Calculated properties

Mg₄RhNi(100) (I422), 12.4 Å film | PBEsol | surface energy γ: 1.47 J/m2
MoCrPt₁₄ (P4/mmm), neutral chromium antisite on the platinum site (Cr_Pt) (site 3 of 5), 32-atom cell | r2SCAN | average displacement of first-nearest-neighbor atoms away from the defect site: -0.028 Å | largest host-atom relaxation distance: 0.069 Å
BaSiF₆(112̄0) (R3̄m), 3.6 Å film | HSE06 | VBM depth below vacuum: 9.99 eV
LaYCu₂S₂Te₂ (Pc) | HSE06 | formation enthalpy: -1.45 eV/atom
EuAg₂Si₂ (Fmmm) | PBEsol | a-axis length: 5.948 Å | b-axis lattice constant: 5.958 Å | cell length c: 10.50 Å | density: 7.563 g/cm3 | mean nearest-neighbour (NN) spacing: 2.588 Å | average distance between Eu and its 16 nearest neighbours: 3.279 Å
Ta2WCo9 (P-3m1) | PET-OMat-S (machine-learned potential) | incompressibility: 230 GPa
Mg5Zr4 (I4/mmm), (101) surface, 7.6 Å film | PBEsol | density of electronic states g(E) within roughly 0.2 eV on either side of the Fermi level: 1.121 states/eV per atom
Ca₂BiF(100) (P2₁/c), 8.8 Å film | r2SCAN | surface energy γ: 0.50 J/m2